First-principles data

Crystal & Symmetry & System & Functional & Remark & Result \\
\hline
tetragonal silver copper tin telluride Ag$_{2}$CuSnTe$_{4}$ & #121 & - & MACE-MPA-0 (machine-learned potential) & - & bulk modulus B 38 GPa \\
tetragonal ZrGeO$_{4}$ & #141 & (110) face, 9.5 Å thin film & r2SCAN+rVV10 & - & E$_{vac}$ − E$_{VBM}$ 8.1 eV \\
orthorhombic Ba-Ag-Ga-Al compound Ba$_{2}$Ag$_{4}$Ga$_{3}$Al & #21 & - & rev-vdW-DF2 & - & density of states within about 0.4 eV of the Fermi energy 0.593 states/eV per atom \\
monoclinic Sc$_{5}$CO$_{5}$ & #12 & (100) face, 4.7 Å thin film & DFT-PBEsol & - & electron work function 2.4 eV \\
Ca2GdYLi4Pb4 & C2/m & - & PET-OMat-S (machine-learned potential) & - & ΔH$_{f}$ -0.5 eV atom⁻¹ \\
tetragonal gallium aluminum arsenide GaAl$_{5}$As$_{6}$ & #115 & Ge atom occupying a Ga lattice site (GeGa), 1-in-4 replacement & DFT-r2SCAN & doubtful & cell spin magnetic moment 0.111 μ_B; highest spin magnetic moment among all atomic sites 0.019 μ_B \\
tetragonal rubidium cobalt fluoride Rb$_{2}$CoF$_{4}$ & #139 & (001) face, 20.5 Å thin film & MS0 & doubtful & density of states within about 0.2 eV of the Fermi energy 0.443 states/eV per atom; spin polarisation in the vicinity of the Fermi level -100 %; highest spin magnetic moment among all atomic sites 2.752 μ_B \\
tetragonal Mg-Pt-Sn compound Mg$_{2}$PtSn & #123 & - & vdW-DF2 & - & atomic volume 22 Å^3/atom \\